{"compound": "AlN", "system": "Ca atom occupying an Al lattice site, charge +1, spin 1, about Cs symmetry, nucleus: Ca with 5 N at 2.16 to 2.85 Å, part of the defect, 2.23 Å from the atom with the most spin", "method": "r²SCAN on HSE06 geometries", "remark": "the isotropic part lacks core polarization", "a_iso for calcium-43 [MHz]": -10.1, "anisotropic ⁴³Ca hyperfine constant b (A∥ = a + 2b) [MHz]": 3.56}
{"compound": "α-Al2O3", "system": "pair made of a Ca atom occupying an Al lattice site and a H interstitial defect, charge +1, spin 1/2, about C1 symmetry, nucleus: Ca with 7 O at 2.08 to 2.89 Å and 1 H at 2.15 Å, part of the defect, 3.99 Å from the atom with the most spin", "method": "r²SCAN on HSE06 geometries", "remark": "the isotropic part lacks core polarization", "a_iso for calcium-43 [MHz]": -12.8, "anisotropic ⁴³Ca hyperfine constant b (A∥ = a + 2b) [MHz]": -3.52}
{"compound": "GaN", "system": "pair made of a Ca atom occupying a Ga lattice site and a Fe atom occupying a Ga lattice site, charge 0, spin 2, about Cs symmetry, nucleus: Ca with 4 N at 2.21 to 2.28 Å, part of the defect, 3.15 Å from the atom with the most spin", "method": "PBEsol on HSE06 geometries", "remark": "the isotropic part lacks core polarization", "a_iso for calcium-43 [MHz]": -0.79, "anisotropic ⁴³Ca hyperfine constant b (A∥ = a + 2b) [MHz]": 0.14}